(11-20)-oriented hexagonal HfAuAl surface (P-6m2, No. 187), thickness t = 6.6 Å; LDA+SOC; N(E) within ~0.2 eV of EF: 0.867 states/eV per atom
monoclinic GaAl₅As₃Sb₃ (Pm, No. 6), neutral antisite arsenic on the aluminum sublattice (site 3 of 5), periodic cell with 48 atoms; HSE; calculated largest energy gap near the Fermi level: 0.857 eV; calculated energy gap between occupied and unoccupied states: 0.857 eV